transition-state theory on optB88-vdW//r²SCAN+rVV10 gives the reaction Hf(NMe2)4 → C8H23HfN4* + H* (by C-H scission; Hf(NMe2)4 = tetrakis(dimethylamido)hafnium) at a full inhibitor layer of butylphosphonic acid (bound by BuPO3H2 → PC4H10O3* + ½ H2; 5.9 per nm²) on bare Mo(110) surface (1.54 nm² cell, gas at 10 Pa) (remark: not checked against measurements; a surface atom is drawn up, over an unknown barrier; from a constrained structure, not a true saddle; its electronic state is in doubt; the final products' energy is unknown; the inhibitors move aside, over an unknown barrier; with estimated vibrations) a log10 of the site-normalized net reaction rate in s⁻¹ at 150 °C, with competing channels neglected of -114.1, a log10 of the site-normalized net reaction rate in s⁻¹ at 250 °C, with competing channels neglected of -93.5 and a log10 of the site-normalized net reaction rate in s⁻¹ at 350 °C, with competing channels neglected of -79.4.